First-principles data

* clean ruthenium (0001) surface, reaction Ru(tmm)(CO)3 → C7H5O3Ru* + H* (by C-H scission; Ru(tmm)(CO)3 = tricarbonyl(trimethylenemethane)ruthenium), 1.01 nm² cell: optB88-vdW//r²SCAN+rVV10 (remark: not checked against measurements) energy change of reaction from isolated reactants to adsorbed products -3.30 eV
* Hf2Si (dihafnium silicide) in #140, 0.2 at.% excess Si: RPBE + transition-state theory with r²SCAN vibrations (remark: the same calculation in r2SCAN missed its lab check on diffusion in compounds; a lower path may exist) activation energy for net-transport (non-tracer) diffusion of Hf along the c axis at 300 °C 3.88 eV, log10 of the mass-transport (non-tracer) diffusion coefficient of Hf along the c axis in cm²/s at 100 °C -56.5, log10 of the mass-transport (non-tracer) diffusion coefficient of Hf along the c axis in cm²/s at 300 °C -38.3, log10 of the mass-transport (non-tracer) diffusion coefficient of Hf along the c axis in cm²/s at 400 °C -33.2
* TS2 of Si-N scission by HF(aq) (silicon nitride modeled as the cluster Si(NH2)2F-NHSiH3), 4 further explicit waters, etchant at 1 mol/L, associative path; at this point: Si-O forms: B3LYP-D4/C-PCM Si(central)–N(leaving) bond length 1.758 angstrom, absolute value of the imaginary frequency 100 cm-1, silicon–oxygen separation along the forming bond 2.369 angstrom, attack angle relative to the bond to the leaving group 169 deg
* Al (aluminum) in #225, defect pair of titanium and off-center fluorine, each replacing one aluminum atom,, 108-site supercell, 4.34 Å apart, on lattice sites 4.88 Å apart, sharing 1 host neighbour, F beside 3 Al: r²SCAN change in relaxation volume upon pair formation 0.5 Å³, greatest distance moved by a host atom 0.17 angstrom, net Bader charge of titanium 0.92 e, closest Ti-Al contact 2.71 angstrom, displacement of Ti from the ideal lattice site 0.02 angstrom, net Bader charge of fluorine -1.05 e